Compound & System & Theory & Remark & Solute-induced increase in specific grain boundary resistance [fΩ m²] & Specific resistance [fΩ m²] & Electron reflection coefficient R (mean) [%] & Landauer conductance per unit area [×10¹⁵ S/m²] \\
\hline
Cu at the Σ9 (114)[1-10] symmetric tilt boundary in body-centred cubic Mo & substitutional at Mo site, 2.37 solute atoms/nm² & PBEsol + Landauer transport & the same calculation in r2SCAN missed its lab check on pure metals' clean boundaries; may not be converged & -0.042 & 0.798 & 50.3 & 0.6301 \\